Calculated properties

r2SCAN run on LiBiTi2O6 in P4/mmm (remark: doubtful) finished: me* = 0.72 m_e
r²SCAN+rVV10 run on Sc2Ge2Te5 in P-3m1, no. 164, biaxially strained by +3% in the (0001) plane finished: calculated bandgap energy = 0.7 eV
PBE+D3(BJ) run on MoW2TiS8 in P3m1, no. 156 finished: volumetric mass density = 6.062 g/cc, average nearest-neighbor distance ⟨dNN⟩ = 2.407 angstrom, unit-cell edge length a = 3.183 angstrom, cell length c = 23.98 angstrom, average distance from the Ti site to its 6 nearest neighbors = 2.396 angstrom
PET-OMat-S (machine-learned potential) run on CoCu in Pmm2, -1.5% biaxial strain in the (001) plane finished: strain energy per atom = 4.965 meV atom⁻¹, mean in-plane stress (negative in compression) = -4.712 GPa
PBEsol run on Mg2Zn3O5 in Imm2 (remark: doubtful) finished: hole eff. mass (directional harmonic avg.) = 0.759 m_e
PBEsol run on TiHfSn2O6 in I4mm, no. 107 (remark: without LO-TO splitting) finished: highest phonon wavenumber at q = 0 (without LO–TO splitting) = 812 1/cm
PBE run on ZnCd3N in Pm-3m, no. 221 finished: DOS within ~0.2 eV of EF = 0.473 states/eV per atom
LDA run on ZnMgO2 in P3m1, no. 156, ordered, space group P3m1, 25% unlike pairs finished: volume per atom = 12 Å^3/atom
PBE run on Au3CsO2 in P-3m1, no. 164, -2.25% equibiaxial strain in (10-10), other strain components zero (remark: doubtful) finished: me* = 1.45 m_e
PBEsol run on SnZn2O4 in Pbam, no. 55, +1% equibiaxial strain in (001), other strain components zero finished: me* = 0.16 m_e; vs experiment: unstrained SnZn2O4 (Fd-3m): electron mass 0.23 m_e
GFN1-xTB (tight binding) run on Ge5Sn7 in Cm finished: volume per atom = 29 Å^3/atom
PBE run on Ta2LiNaO6 in R3, no. 146 finished: calculated minimum direct band gap = 3.371 eV
PBEsol run on Sr2BiTaO6 in Pmm2, on the lattice of Ba2BiTaO6 (remark: doubtful) finished: hole eff. mass (directional harmonic avg.) = 1.098 m_e
PET-OMat-S (machine-learned potential) run on SnCd2SeTe2 in P-3m1 (remark: without LO-TO splitting) finished: highest phonon wavenumber at q = 0 (without LO–TO splitting) = 138 1/cm
GFN1-xTB (tight binding) run on AlB3N2P2 in Imm2, no. 44 (remark: doubtful: it relaxed to a cell whose proportions differ from the given one's by over 8%) finished: me* = 1.36 m_e
PBE run on CuZr3 in Pm-3m, no. 221, under uniaxial strain of -1% in the [111] direction finished: DOS within ~0.2 eV of EF = 1.258 states/eV per atom, average Fermi velocity = 2.851 10⁵ m/s